Relaxed structures from a DFT study of cleavage through a sheet of Y on Rh sites in the (111) plane of Rh (Fm-3m); 4.0 Y per nm² or 1 per 4 primitive cells of the plane, neutral cell, cut between atomic planes 2.19 Å apart

They can include metastable forms, forms that only their symmetry keeps from distorting, and reference structures, such as a clean host or a free molecule. Many lattices were held, and may come from another functional. Learned potentials proposed many of the starting structures, and made any amorphous part.

A slab (27 Rh and 1 Y atoms), relaxed in r2SCAN with the first 4 atoms held:
28
Lattice="5.3743 0 0 2.6871 4.6543 0 0 0 25.7" pbc="T T F"
Rh 1.344 0.775 12.832
Rh 4.031 0.775 12.832
Rh 2.687 3.103 12.832
Rh 5.375 3.103 12.832
Rh 1.344 0.775 6.289
Rh 4.031 0.776 6.297
Rh 2.688 3.102 6.297
Rh 5.374 3.102 6.297
Rh 2.688 1.552 8.439
Rh 5.373 1.552 8.439
Rh 4.031 3.877 8.439
Rh 6.718 3.878 8.445
Rh 0.002 0.001 10.618
Rh 2.686 0.001 10.618
Rh 1.344 2.325 10.618
Rh 4.031 2.327 10.625
Rh 2.688 1.551 15.044
Rh 5.374 1.551 15.044
Rh 4.031 3.878 15.044
Rh 6.718 3.878 14.996
Rh 0.004 0.002 17.217
Rh 2.684 0.002 17.217
Rh 1.344 2.323 17.217
Rh 4.031 2.327 17.249
Rh 4.031 0.794 19.367
Rh 2.703 3.093 19.367
Rh 5.359 3.093 19.367
Y 1.344 0.775 20.096

A periodic cell of the crystal with a sheet of the guest (Rh27Y), relaxed in r2SCAN:
{"group": "R-3m", "cell": {"a": 5.374, "c": 46.777}, "sites": [["Rh", "6c", 0, 0, 0.1431], ["Rh", "6c", 0, 0, 0.2862], ["Rh", "6c", 0, 0, 0.4308], ["Rh", "9e", 0, 0.5, 0], ["Rh", "18h", 0.0007, 0.5003, 0.4291], ["Rh", "18h", 0.001, 0.5005, 0.8568], ["Rh", "18h", 0.0062, 0.5031, 0.2837], ["Y", "3a", 0, 0, 0]]}
